First-principles data

CuNiSbS3 (space group P212121), Ni on the Cu site, under the most favorable growth conditions for the defect by r2SCAN with HSE06 band edges → formation energy with the Fermi level at midgap 0.33 eV
cadmium silicon phosphide chalcopyrite, substitutional Al impurity at the Si site, under the most favorable growth conditions for the defect by r2SCAN with HSE06 band edges (remark: further charges may be stable) → formation energy with the Fermi level at midgap 0.24 eV
GeTaSe4 (space group C2/m) by r2SCAN+rVV10 → energy cost of exfoliation per unit area (ΔE_exf) 20.6 meV/Å^2, E_exf per atom 80 meV atom⁻¹, monolayer density of states at the Fermi level 0.41 per eV per atom, monolayer work function 5.47 eV, monolayer thickness t (top to bottom atomic plane) 3.05 Å
ordered Ga0.5Al0.5Te (space group P-6m2), Te monovacancy, crystallographic position 2i, (x, y, z) = (2/3, 1/3, 0.14) by r2SCAN+rVV10 with HSE06 band edges (remark: further charges may be stable) → E_ZPL (electron capture, initial charge 0) 0.63 eV, relaxation energy for electron capture in charge state 0 0.34 eV, mean energy of the phonons coupled to electron capture by a center of charge 0 12 meV, lower-bound estimate of the Huang–Rhys parameter S for electron trapping in charge state 0 28.5, classical electron capture barrier for charge state 0 0.06 eV
chalcopyrite magnesium germanium arsenide, H interstitial, under the most favorable growth conditions for the defect by r2SCAN with HSE06 band edges → formation energy E_f of the defect with charge +1 for a Fermi level at the top of the valence band 0.87 eV, formation energy E_f of the defect with charge 0 for a Fermi level at the top of the valence band 2.33 eV, formation energy E_f of the defect with charge -1 for a Fermi level at the top of the valence band 2.94 eV, formation energy E_f of the defect with charge -2 for a Fermi level at the top of the valence band 4.97 eV
thortveitite-type zinc pyrovanadate, (021)-oriented surface, outermost layer O, subsurface O by DFT (r2SCAN) → calculated E_gap at the surface 2.29 eV
HfO2 (space group Pca21), La on Hf's site next to Ta on Hf's site by hybrid DFT (HSE06) → E_bind (La_Hf^0 + Ta_Hf^1+ -> (La_Hf-Ta_Hf)^1+, positive means attraction) 0.15 eV, E_bind (La_Hf^1- + Ta_Hf^1+ -> (La_Hf-Ta_Hf)^0, positive means attraction) 0.32 eV, E_bind (La_Hf^1- + Ta_Hf^0 -> (La_Hf-Ta_Hf)^1-, positive means attraction) 0.18 eV, E_bind (La_Hf^1- + Ta_Hf^2- -> (La_Hf-Ta_Hf)^3-, positive means attraction) 0.22 eV
CuAu-ordered copper indium sulfide (space group P-4m2), Cu on the In site, under the most favorable growth conditions for the defect by r2SCAN with HSE06 band edges (remark: further charges may be stable) → formation energy E_f of the defect with charge 0 for a Fermi level at the top of the valence band 0.81 eV, formation energy E_f of the defect with charge -2 for a Fermi level at the top of the valence band 2.14 eV
TiW (space group P21/m), (10-1)-oriented surface, outermost layer Ti2W, subsurface TiW2 by DFT (r2SCAN) → direction-averaged surface stress (tensile positive) 1.7 N/m
SrSb2O4 (space group C2/m) by hybrid DFT (HSE06) → calculated 1L band gap 4.33 eV
WC-type tantalum nitride, B diffusing interstitially by DFT (r2SCAN) → migration barrier in the (0 0 1) plane 0.53 eV, upper limit on E_mig for 3D diffusion 2.64 eV
Bi3InMo2O12 (space group C2/c), (010) surface, ending in 4 O over 2 Mo, Bi, 4 O (out of 6 O), 2 O (out of 6 O), 2 Bi, In and 2 O, from the bulk band edges by DFT (r2SCAN) → electron affinity χ 5.38 eV
α-quartz SiO2 (space group P3221), Ge on Si's site next to S on O's site by hybrid DFT (HSE06) (remark: the host may rearrange around Ge_Si–S_O(-2)) → E_bind (Fermi energy at the conduction band edge, positive means attraction) 1.92 eV
Zn4P6ON12 (space group I-43m) by DFT (r2SCAN) → ΔHf -0.69 eV per atom
Bi2In2Te5 (space group P-3m1), (10-10)-oriented surface, outermost layer BiTe2, subsurface In2Te by r2SCAN+rVV10 → vertical relaxation of surface bismuth (negative towards the centre of the slab) 0.43 Å
fluorite thorium dioxide, (110)-oriented surface, outermost layer ThO2, subsurface ThO2 by DFT (r2SCAN) → surface energy 1.39 J/m²